(201̄)-oriented V₅Te₄ surface in C2/m by PET-MAD, on structures that it relaxed and DFT didn't (remark: on (20−1), next to V) → activation energy for dissociative chemisorption of H₂(g) (ML potential energies and geometries) 1.347 eV, dissociation barrier of adsorbed H₂ (MLIP, on MLIP-relaxed structures) 1.52 eV, transition-state energy for H₂ dissociation (MLIP energies and geometries) 1.35 eV, MLIP energy of adjacent coadsorbed H₂ fragments (MLIP-relaxed structures) 1.02 eV
(001)-oriented HfTa₂N surface in P4/nmm by PET-MAD, on structures that it relaxed and DFT didn't (remark: on (001), next to Hf and N) → activation energy for dissociative chemisorption of H₂(g) (ML potential energies and geometries) 0.65 eV, transition-state energy for H₂ dissociation (MLIP energies and geometries) 0.65 eV, MLIP energy of adjacent coadsorbed H₂ fragments (MLIP-relaxed structures) 0.49 eV
(001)-oriented WRu₃Si₂ surface in P4/mmm by PET-MAD, on structures that it relaxed and DFT didn't (remark: on the second side of (001), next to Ru and Si) → activation energy for dissociative chemisorption of H₂(g) (ML potential energies and geometries) 0.91 eV, transition-state energy for H₂ dissociation (MLIP energies and geometries) 0.91 eV, MLIP energy of adjacent coadsorbed H₂ fragments (MLIP-relaxed structures) -0.42 eV
(0001)-oriented WRu₃ surface in P6₃/mmc by PET-MAD, on structures that it relaxed and DFT didn't (remark: on (0001), next to W) → activation energy for dissociative chemisorption of H₂(g) (ML potential energies and geometries) 0.31 eV, transition-state energy for H₂ dissociation (MLIP energies and geometries) 0.31 eV